rhombohedral YInSe2 (R-3m) by r2SCAN+rVV10 and r2SCAN => polaron-renormalized electron effective mass 1.4 m_0
orthorhombic Sr3GeSe4 (Pmm2) by r2SCAN+rVV10 and r2SCAN => polaron-renormalized electron effective mass 1.4 m_0
orthorhombic CaPdPt2O6 (Cmmm) by DFT (r2SCAN) => polaron-renormalized electron effective mass 3.2 m_0
tetragonal ScGaMoO6 (P42nm) by DFT (r2SCAN) => polaron-renormalized electron effective mass 3.0 m_0
ScAl2CON (R-3m) by DFT (r2SCAN) => polaron-renormalized electron effective mass 2.5 m_0
monoclinic BaSiSe3 (C2/m) by r2SCAN+rVV10 and r2SCAN => polaron-renormalized electron effective mass 2.1 m_0
wolframite-type MgMoO4 by DFT (r2SCAN) => polaron-renormalized electron effective mass 4.5 m_0
orthorhombic TiP2S6 (Fdd2) by DFT (r2SCAN) => polaron-renormalized electron effective mass 5.5 m_0, effective mass of the hole polaron 2.6 m_0